Computed values

Task: estimate the HSE06 result for two H trapped at one O vacancy in amorphous Ga–Zn–O with an Ga:Zn cation ratio of 1:1 (site-averaged, EF at the CBM, relative to ½O2 and ½H2) (remark: a learned potential made the glass; not checked against measurements).
Answer: E_form, charge state +2 4.08 eV and E_form, charge state 0 4.02 eV

Q: What does HISS give for F_O in amorphous In-Ga-Zn-O (In:Ga:Zn = 3:1:2) (O site, original bond lengths 1.80 Å (Ga), 2.07 Å (In), 2.24 Å (In), Fermi energy at the CBM, relative to ½F2 and ½O2) (remark: a learned potential made the glass; not checked against measurements; one site in one model)?
A: The E_form, charge state +1 is -1.03 eV.

Task: estimate the r²SCAN+rVV10//rev-vdW-DF2 result for BOC(CF3)(CHC(CF3)(O)) adsorbed on Rh(211) (remark: the same calculation in rev-vdW-DF2 missed its lab check; the slab's lower magnetic state isn't used).
Answer: formation energy w.r.t. BH3(g), H2O(g), CH4(g), HF(g) and H2(g) 5.39 eV

Q: What does r²SCAN+rVV10//rev-vdW-DF2 give for NH2NH on Mo(110) in the presence of preadsorbed Cp (1.7 × 10¹⁴ cm⁻²) (slab cell with a surface area of 1.75 nm²) (remark: the same calculation in rev-vdW-DF2 missed its lab check on clean surfaces)?
A: The formation energy (reference species: NH3(g), H2(g)) is -0.11 eV.